Calculated properties

Crystal, Symmetry, Functional, Remark, net magnetic moment μ [μ_B/atom]
monoclinic ZnInGeAs3, Cm, r2SCAN+rVV10, -, 0.00
trigonal SrMg5Bi4 intermetallic, P-3m1, r2SCAN+rVV10, -, 0.00
tetragonal holmium palladium arsenide HoPd5As, P4/mmm, r²SCAN, 4f moments left out, 0.00
tetragonal hafnium tantalum carbide HfTaC2, I41/amd, r²SCAN, -, 0.00
rhombohedral Ag6(TeO6)(O2), R-3, r²SCAN, -, 0.00
Sc4MgZn5, P4/mmm, r²SCAN, -, 0.00
triclinic calcium cobalt carbide Ca4Co3C5, P-1, r²SCAN, -, 0.00
triclinic NiV2O6, -, r2SCAN+U+rVV10, the magnetic order is undecided, 0.22
orthorhombic yttrium tungsten oxide YWO4, Cmmm, r2SCAN+U, -, 0.00
trigonal sodium copper sulfide NaCu3S3, P-31m, r²SCAN, -, 0.00
Ta2Os6B, Fm-3m, r²SCAN, -, 0.00
Ho2MgFe3, R-3m, r²SCAN, 4f moments left out, 0.00
zincblende GaP, -, HSEsol, -, 0.00
Al2SiO5, Pnnm, HSE, -, 0.00
rhombohedral Dy2Fe14Al3 intermetallic, R3m, r²SCAN, 4f moments left out, 1.81
tetragonal MnCo7 intermetallic, I4/mmm, r²SCAN, -, 2.08
tetragonal BaAg2GeS4, I-42m, HSE, -, 0.00
antiperovskite Ca3GeN, -, GGA-PBEsol, -, 0.00
cubic magnesium mercury telluride Mg3HgTe4, P-43m, HSE, -, 0.00
tetragonal Ta3Be2 intermetallic, P4/mbm, r2SCAN+rVV10, -, 0.00
rhombohedral Sc2CS, R-3m, r²SCAN, -, 0.00
Sr2MnSi2O7 melilite, -, r2SCAN+U, -, 0.00
tetragonal thallium copper bromide Tl2CuBr4, P4/mmm, r²SCAN, -, 0.00
Ta2Cr3Si, P63/mmc, r²SCAN, -, 0.00